First-principles data

The reaction H* + H* → H2(g) (recombinative desorption) at the two atoms of one dimer (Si-H and Si-H) on otherwise clean pseudomorphic Si0.5Ge0.5(001)-2×1 on Si (−2.0% in-plane strain) (2.36 nm² surface cell) was studied in HSE06-D3(BJ)//r2SCAN+rVV10 (remark: r2SCAN+rVV10 missed its lab check on barriers; one random arrangement of the alloy), where its barrier height equals 2.42 eV and its backward barrier from the adsorbed products equals 0.57 eV. O on S's site in free-standing monolayer 1T-PtS2 was studied in dielectric-dependent range-separated hybrid r2SCAN, where its q at EF = E_VBM + Eg/2 equals 0.00 e, its highest stable charge state equals 1 e and its lowest accessible stable charge state q equals -1 e. Within r2SCAN+rVV10, the reaction Si(nBu)(OH)3 → C4H11O3Si* + H* (by O-H scission, opening one of the surface's Si-O bonds; Si(nBu)(OH)3 = butyltrihydroxysilane) on amorphous SiO2 surface bearing 4.1 OH groups per nm² (1.45 nm² supercell) (remark: not checked against measurements; one patch of a glass that a learned potential made; the slab has a lower form) is found to have a reaction energy before product desorption, relative to the separated reactants, with the surface annealed of -1.78 eV. A surface Zr atom (bonded to 7 O, and to O of the adsorbate; 1.5 Å below the adsorbate-free surface's top heavy atom) beside reacted tBuCOOH (split into C5H9O2 (on Zr) and H (on O)) on hydroxylated (-111) surface of monoclinic ZrO2 with 4.5 bridging OH groups per nm² (coverage = 0.75/nm2) was studied in PBEsol ΔSCF on r2SCAN+rVV10 geometries (remark: its lab check passed, but had no case like this; its calibration, in a metal, may not carry over; other products may be lower; less sure for a transition metal in a compound), where its Zr 3d5/2 core-level binding energy (CLBE, from the surface's pre-adsorption vacuum level, aligned to one measured peak) equals 186.30 eV. Within HSE06-D3(BJ)//r2SCAN+rVV10, a neutral Si atom on Ga's site in clean GaAs(001) with the c(4×4)β reconstruction (1.28 nm² surface cell) (remark: r2SCAN+rVV10 missed its lab check; its electronic state is in doubt) is found to have a segregation energy from the ninth atomic layer to the third atomic layer (negative if favourable) of -0.91 eV, a segregation energy from the ninth atomic layer to the fifth atomic layer (negative if favourable) of -0.37 eV and a segregation energy from the ninth atomic layer to the seventh atomic layer (negative if favourable) of -0.20 eV. Within HSE06 on r2SCAN geometries, an O atom (bonded to 1 In and 2 Ga; 3.05 Å from the defect) at an O vacancy (charge 0; the missing O was bonded to 4 Ga; nearest metals Ga at 1.8 Å, Ga at 2.1 Å, Ga at 2.3 Å, Ga at 2.3 Å and Ga at 3.2 Å) in amorphous In-Ga-O with In:Ga = 1:2 (remark: such values missed their lab check; a learned potential made the glass) is found to have a C_Q (e²qQ/h) of ¹⁷O of 5.69 MHz. Within harmonic transition-state theory on optB88-vdW//rev-vdW-DF2, the surface step NH3* + F* → NH2* + HF* on the (211) face of iridium (remark: the same calculation in rev-vdW-DF2 missed its lab check on barriers; a lower minimum lies just before the saddle) is found to have a log10 of the forward rate coefficient in s⁻¹ per surface site at 200 °C, for unit coverages of the reactants of 4.8, a log10 of the forward rate coefficient in s⁻¹ per surface site at 300 °C, for unit coverages of the reactants of 6.2 and a log10 of the forward rate coefficient in s⁻¹ per surface site at 400 °C, for unit coverages of the reactants of 7.1. Within CCSD(T)//ωB97X-D3(BJ), dissociative ionization of gaseous Si2HCl5 by electron impact to give SiCl3 + SiHCl2⁺ + 2 e⁻ (parent molecule: pentachlorodisilane) (remark: not checked against measurements) is found to have a thermochemical threshold at 0 K of 11.10 eV. vacancy-compensated Mg-doped Pca2₁ Hf0.5Zr0.5O2, Mg on 3.12% of cation sites and vacancies on 1.56% of O sites ((001) film, 0% biaxial strain, one Zr16Hf15MgO63 SQS) was studied in r2SCAN+rVV10, where its density ρ equals 8.007 g/cm^3 and its effective phonon frequency of the polar modes equals 306 cm^-1. Within DFT-HSE06, an adatom of O on free-standing monolayer SnSe (puckered) (remark: the same atoms are lower as another defect; one charge is never the lowest in HSE06 (negative U); an unsure charge correction; such values missed their lab check) is found to have a (-1/-2) double acceptor level above the valence band of 0.69 eV, a (-1/-2) double acceptor level below the conduction band of 0.91 eV and a defect level ε(-1/-2) with respect to the vacuum level of -4.08 eV. Within ωB97M-V//ωB97X-D3(BJ), the dissociative attachment process e + SnH2I2 → I⁻ + SnH2I in the gas phase (remark: not checked against measurements) is found to have a thermochemical threshold at 0 K of -0.36 eV. Within optB88-vdW//rev-vdW-DF2, the elementary step *H2O + *O → 2 *OH over Co(0001) (remark: not checked against measurements) is found to have a reaction energy E_rxn, non-interacting separate adsorbates of -0.37 eV. one Sr atom on a free-standing 1H-TaS2 sheet with an isolated Ta vacancy was studied in r2SCAN+rVV10 on rev-vdW-DF2 geometries (remark: not checked against measurements; a trap on the path costs more to leave; the highest hop lies on one face, not in the crossing; noisy, as this method makes the sheet falsely magnetic), where its Eb for penetration through the sheet, from the landing site equals 0.94 eV. Within ωB97M-V//r2SCAN+rVV10, the reaction O-H* + Mo(NtBu)2(NMe2)2 → O-Mo(NtBu)2(NMe2)* + HNMe2 (Mo(NtBu)2(NMe2)2 = bis(tert-butylimido)bis(dimethylamido)molybdenum) on β-Si3N4(0001) with 6.0 OH/nm² and 6.0 NH/nm² (1.50 nm² supercell) (remark: not checked against measurements; the slab has a lower form) is found to have an adsorbed-product state energy with respect to the isolated reactants of -1.91 eV, a reaction energy including product desorption, relative to the separated reactants of -1.39 eV and an energy cost of desorbing the volatile by-product of 0.52 eV. Within r2SCAN+rVV10//rev-vdW-DF2, RuCl(CO)* → RuCl* + CO* on C-precovered, Al-terminated RuAl(100) (5.6 C/nm²) (surface cell area 1.07 nm²) (remark: the same calculation in rev-vdW-DF2 missed its lab check on clean surfaces' barriers; the surface itself rearranges; the layer rearranges into a higher form than its reference, and a lower one may exist; the barrier may be too high, as the path starts above the reactants' lowest state; the barrier may be too low, as DFT didn't follow the whole path) is found to have an Ea from the adsorbed reactant of 1.66 eV and an ETS − E(separately adsorbed products) of 1.50 eV. a free-standing (011) slab of polar orthorhombic (Pca21) HfO2 with 10 cation layers (polar c axis, bare surfaces) was studied in r2SCAN+rVV10 (remark: not checked against measurements; it may have no barrier to the lower form; only metastable), where its average Bader charge on the cations of cation plane 7, counting from the surface with positive polarization charge equals 2.66 e, its average Bader charge on the cations of cation plane 8, counting from the surface with positive polarization charge equals 2.66 e, its average Bader charge on the cations of cation plane 9, counting from the surface with positive polarization charge equals 2.64 e and its average Bader charge on the cations of cation plane 10, counting from the surface with positive polarization charge equals 2.61 e. the aqueous cleavage of the Si-N bond of SiCl(OH)2-NHSiH3 (a cluster model of nitride with leftover Cl) by HF (plus 3 explicit H2O, etchant conc. 1 M, proceeding associatively) was studied in DLPNO-CCSD(T)/CBS//B3LYP-D4 plus ωB97M-V/SMD solvation (remark: this method missed its lab check; ωB97M-V's Si-N barriers are far below those from measured etch rates), where its overall free-energy barrier ΔG‡ (25 °C, largest climb from the reactants or any earlier minimum) equals 53.0 kJ/mol and its per-bond log10 TST rate (rate in s⁻¹) for 1 M etchant at T = 25 °C equals 3.5. The reaction Ru(dmbd)(CO)3 → Ru(dmbd)(CO)2* + CO* (Ru(dmbd)(CO)3 = tricarbonyl(2,3-dimethylbutadiene)ruthenium) at a full inhibitor layer of trimethoxy(propyl)silane (bound by Si(nPr)(OMe)3 → SiC5H13O2* + CH3O*; 1.7 per nm²) on bare TiN(100) (1.78 nm² cell, gas at 10 Pa) was studied in transition-state theory on optB88-vdW//r2SCAN+rVV10 (remark: not checked against measurements; an unconfirmed saddle; its electronic state is in doubt; with estimated vibrations), where its Arrhenius activation energy of the reaction from the adsorbed state at 250 °C equals 1.42 eV, its log10 of the surface reaction rate constant relative to the adsorbed state, k in s⁻¹, T = 250 °C equals -1.9 and its log10(forward TOF / s⁻¹) at 250 °C, without the back reaction equals -10.3. Within LAK with a full core hole on r2SCAN geometries, an O atom (neighbours Ga at 1.82 Å (which has 4 O), Ga at 1.87 Å (3 O), Zn at 2.04 Å (5 O); 3.13 Å from the defect) at an O vacancy (charge 0; the missing O was bonded to 1 Ga and 2 Zn; nearest metals Ga at 1.6 Å, Zn at 1.7 Å, Zn at 1.8 Å, In at 3.0 Å and Ga at 3.4 Å) in amorphous indium gallium zinc oxide with an atomic ratio of In:Ga:Zn = 5:1:3 (spectral broadening 1 eV, measured ZnO peak used as the energy calibration standard) (remark: not checked against measurements; a learned potential made the glass) is found to have an absolute height of the 1st of 2 peaks in the oxygen K-edge absorption spectrum of 1.32 Mb and a peak absorption cross section at the oxygen K edge (2nd peak out of 2) of 0.51 Mb. a rutile TiO2 supercell (24 formula units) containing 1 oxygen vacancy and 2 Al substituting for Ti (lowest arrangement found, stress-free, space group Amm2, the ideal rutile cell's axes a ≤ b) was studied in DFT (LDA) (remark: not checked against measurements), where its unit-cell dimension a equals 4.540 Å, its unit-cell dimension b equals 4.540 Å, its unit-cell dimension c equals 2.919 Å, its volume per formula unit equals 30.07 Å³ and its maximum lattice angle deviation from 90° equals 0.6 degrees. Within r2SCAN+rVV10 on rev-vdW-DF2 geometries, an ordered monolayer of the carboxylic acid C5H10O2 (R-COOH → RCOO* + ½ H2, R = butyl) on bare Cu(111) (3.64 molecules per nm², 1 per cell) (remark: this kind of calculation missed its lab check; such changes were mostly too negative) is found to have a ΔWF upon coating of -0.98 eV. the reaction Zn(SiH3)2(g) → Zn(SiH3)(g) + SiH3(g) was studied in CCSD(T)//ωB97X-D3(BJ) (remark: not checked against measurements), where its bond dissociation energy D_0 equals 2.90 eV. the dissociation of SnF3Cl⁻ into SnF3⁻ and Cl in the gas phase was studied in ωB97M-V//ωB97X-D3(BJ) (remark: not checked against measurements), where its dissociation energy at 0 K equals 1.92 eV. Within B2GP-PLYP-D3(BJ)//ωB97X-D3(BJ), the gas-phase ion-pair formation e⁻ + SbCl3(PH3) → SbCl2(PH3)⁺ + Cl⁻ + e⁻ (remark: not checked against measurements) is found to have a thermochemical threshold at 0 K of 6.56 eV.